Calculated properties

- orthorhombic ZnCoTe2 (#47): PBEsol (remark: doubtful) density of states within about 0.4 eV of the Fermi energy 0.967 states/eV per atom
- monoclinic Bi (#12): WC density of states within about 0.4 eV of the Fermi energy 0.538 states/eV per atom
- trigonal Nb2W2S7Se (#156): LDA density of states within about 0.4 eV of the Fermi energy 0.363 states/eV per atom
- tetragonal Mo9PtNiCu (#99), +1.6% equibiaxial strain in (001): PBE density of states within about 0.4 eV of the Fermi energy 0.780 states/eV per atom
- trigonal As2PI (#156): LDA density of states within about 0.4 eV of the Fermi energy 0.395 states/eV per atom
- cubic FeNi2O4 (#227), -2.25% equibiaxial strain in (001): revPBE (remark: doubtful) density of states within about 0.4 eV of the Fermi energy 0.739 states/eV per atom
- trigonal HfVTiN3 (#156): PBE density of states within about 0.4 eV of the Fermi energy 0.515 states/eV per atom
- orthorhombic Ti2NbCo9 (#65), uniaxially strained by +3.6% along [100], zero transverse strain: PBEsol density of states within about 0.4 eV of the Fermi energy 1.401 states/eV per atom, energy relative to the unstrained structure 17.87 meV per atom, longitudinal stress in uniaxial tension (+) or compression (−) 14.05 GPa
- hexagonal V3Ti2Ge3 (#193), with the lattice vectors of Hf3Ti2Ge3: PBEsol density of states within about 0.4 eV of the Fermi energy 1.010 states/eV per atom, spin polarization around the Fermi energy 16.90 %, highest spin magnetic moment among all atomic sites 0.929 μB
- MnRu2NiAl4 (Cmmm): PBE density of states within about 0.4 eV of the Fermi energy 0.507 states/eV per atom, spin polarization around the Fermi energy -42.30 %, highest spin magnetic moment among all atomic sites 2.059 μB
- orthorhombic W2TiMoSe8 (#25), under an applied pressure of 0.5 GPa: r2SCAN density of states within about 0.4 eV of the Fermi energy 0.247 states/eV per atom
- orthorhombic MnPO4 (#63), -2% equibiaxial strain in (001): PBE density of states within about 0.4 eV of the Fermi energy 0.131 states/eV per atom, spin polarization around the Fermi energy 99.85 %, highest spin magnetic moment among all atomic sites 3.665 μB, energy relative to the unstrained structure 7.134 meV per atom, mean biaxial stress (tension positive) -4.784 GPa
- rhombohedral Li3Ni3AgO8 (#166), under an applied pressure of 5 GPa: PBE density of states within about 0.4 eV of the Fermi energy 0.474 states/eV per atom, spin polarization around the Fermi energy 43.28 %, highest spin magnetic moment among all atomic sites 0.614 μB
- trigonal TaWS2Se2 (#156), +1% equibiaxial strain in (0001): r²SCAN+rVV10 density of states within about 0.4 eV of the Fermi energy 0.325 states/eV per atom
- hexagonal W2MoReS8 (#187): GFN1-xTB (tight binding) (remark: doubtful: it relaxed to a cell whose proportions differ from the given one's by over 8%) density of states within about 0.4 eV of the Fermi energy 0.231 states/eV per atom
- trigonal Si2CGe (#156), uniaxially strained by -2.25% along [0001], zero transverse strain: LDA density of states within about 0.4 eV of the Fermi energy 0.164 states/eV per atom
- orthorhombic LaSi6 (#63): PW91 density of states within about 0.4 eV of the Fermi energy 0.427 states/eV per atom
- rhombohedral Cu6MnO8 (#166), with the lattice vectors of Ni6MnO8: PBEsol density of states within about 0.4 eV of the Fermi energy 0.528 states/eV per atom, spin polarization around the Fermi energy -0.34 %, highest spin magnetic moment among all atomic sites 2.647 μB
- TiMo2Co2Si3 (Cmcm), at 4 GPa: PBEsol density of states within about 0.4 eV of the Fermi energy 0.476 states/eV per atom
- rhombohedral SnZn2Sb2Te6 (#160): rev-vdW-DF2 density of states within about 0.4 eV of the Fermi energy 0.149 states/eV per atom
- monoclinic ZrTiTa2Ir4Si4 (#6), -3% (001) biaxial strain, out-of-plane dimension fixed: PBE density of states within about 0.4 eV of the Fermi energy 0.484 states/eV per atom, energy relative to the unstrained structure 48.79 meV per atom, mean biaxial stress (tension positive) -18.29 GPa
- trigonal Ta3NbS7Se (#156): PBE+D3(BJ) (remark: doubtful) density of states within about 0.4 eV of the Fermi energy 0.650 states/eV per atom
- RuZrMo4N6 (P3m1), on the lattice of HfZrMo4N6: WC density of states within about 0.4 eV of the Fermi energy 0.567 states/eV per atom
- trigonal Ga3N2P (#156): PBEsol density of states within about 0.4 eV of the Fermi energy 0.061 states/eV per atom
- NbSi5C6 (P3m1), +0.8% biaxial strain in the (0001) plane: GFN1-xTB (tight binding) density of states within about 0.4 eV of the Fermi energy 0.297 states/eV per atom, energy relative to the unstrained structure 2.046 meV per atom, mean biaxial stress (tension positive) 3.341 GPa
- rhombohedral MgMn4S6 (#148): WC density of states within about 0.4 eV of the Fermi energy 0.540 states/eV per atom, spin polarization around the Fermi energy -28.36 %, highest spin magnetic moment among all atomic sites 3.905 μB
- orthorhombic CoRu3Si8 (#47): r²SCAN+rVV10 density of states within about 0.4 eV of the Fermi energy 0.349 states/eV per atom
- TaWB4 (P-6m2): PBE density of states within about 0.4 eV of the Fermi energy 0.228 states/eV per atom
- monoclinic TaMo5N6 (#12): WC density of states within about 0.4 eV of the Fermi energy 0.433 states/eV per atom
- rhombohedral Cu4SiP10 (#160): PBEsol density of states within about 0.4 eV of the Fermi energy 0.110 states/eV per atom
- L10 PtNi (P4/mmm): PBEsol density of states within about 0.4 eV of the Fermi energy 1.722 states/eV per atom
- hexagonal NbMo3S8 (#187), uniaxially strained by +1.5% along [0001], zero transverse strain: PBE+D3(BJ) density of states within about 0.4 eV of the Fermi energy 0.189 states/eV per atom